DFT results

* GaN, defect pair of a Zn atom occupying a Ga lattice site and F at an interstitial site, charge -1, spin 1/2, about Cs symmetry, nucleus: Ga with 4 N at 1.94 to 1.95 Å, 4.14 Å from the atom with the most spin, mean of 2 alike: PBEsol on HSE06 geometries (remark: the isotropic part lacks core polarization) isotropic ⁶⁹Ga hyperfine coupling a -2.43 MHz, axial ⁶⁹Ga hyperfine coupling b (A∥ = a + 2b) 2.17 MHz